| Crystal | Symmetry | System | Method | Remark | Result |
|---|---|---|---|---|---|
| Cd3MgSeTe3 | No. 156 | -3.6% equibiaxial strain in (0001) | SCAN | - | onset of strong absorption (10 per μm) 2.806 eV; reflectance at 589 nm 24.10 %; refractive index at 589 nm 2.917; extinction coefficient at 589 nm 0.175; refractive index at 193 nm 1.796; extinction coefficient at 193 nm 2.153 |
| MgO4Sn3 | No. 99 | P = 1 GPa | r2SCAN+D3(BJ) | - | lattice constant a 3.813 Å; lattice constant c 9.172 Å; density 5.534 g/cm³; mean distance to the nearest neighbour 2.118 Å; shortest distance from Sn to its first shell of neighbours 2.190 Å; longest distance from Sn to its first shell of neighbours 2.251 Å |
| Pt3Se10SnZr | No. 156 | +0.8% equibiaxial strain in (0001) | vdW-DF3-opt1 | - | density of states within about 0.4 eV of the Fermi level 0.212 states/eV per atom |
| Ca2Ge3LaPdPt2 | No. 38 | same cell size and shape as Ca2LaPt2PdSn3 | r²SCAN | - | density of states within about 0.2 eV of the Fermi level 0.495 states/eV per atom; shear modulus (Hill average) 20.13 GPa; Young's modulus (Hill average) 27.96 GPa; Poisson's ratio (Hill average) -0.305; longitudinal speed of sound in a polycrystal 2.075 km/s; transverse speed of sound in a polycrystal 1.630 km/s |
| HfSiZr | No. 139 | same cell size and shape as ZrTiSi | HSE06 | - | theoretical band gap 0.00 eV |
| Mg2S4Ti | No. 164 | - | GLLB-SC | - | mean electron mass 0.70 electron masses |
| C5H8Se3 | C2/c | - | rVV10 | - | volume 12.8 Å³ per atom |
| Mn2CoPb | F-43m | - | LDA | - | net moment 1.92 μB per atom |
| As3Ge2Hg2P | No. 1 | - | LDA | doubtful: it includes the strain energy of another functional's geometry | energy relative to the C2 order with 50% unlike pairs 1.568 meV/atom |
| Hf3TiO8 | R-3m | at 4 GPa | HSE06 | - | theoretical smallest direct gap 3.722 eV |
| CaSn2Se3 | P-3m1 | - | optB86b-vdW | - | theoretical band gap 0.34 eV |
| CuFeNi6 | No. 123 | - | LDA | - | elastic constant C13 201.2 GPa; elastic constant C33 328.5 GPa; elastic constant C44 152.0 GPa; largest spin moment on one atom 2.619 μB; magnetocrystalline anisotropy (positive for an easy axis) -0.005 meV/atom; magnetocrystalline anisotropy per volume (positive for an easy axis) -0.076 MJ/m³ |
| C4TiW2Zr | No. 10 | - | r²SCAN | - | bulk modulus 312 GPa |
| C12H10Br2ZnN2O4 | No. 2 | same cell size and shape as C12H10Cl2ZnN2O4 | DD-RSH-CAM | - | theoretical smallest direct gap 5.204 eV |
| vacancy-ordered double perovskite cesium hexabromotellurate(IV) | No. 225 | -0.75% uniaxial deformation along [001] | r²SCAN | - | theoretical smallest direct gap 2.476 eV |
| AtBa2NaO6 | No. 225 | ε = -3.6% along [001], all other strain components zero | PBEsol | - | energy relative to the unstrained cell 11.46 meV/atom; uniaxial stress, positive in tension -6.808 GPa |